Simulation summary

At the vdW-DF2 level, O$_{2}$/ZrN(100), clean surface (coverage 0.73 per nm², intact) shows a shortest bond from adsorbate O to surface Zr of 2.08 Å.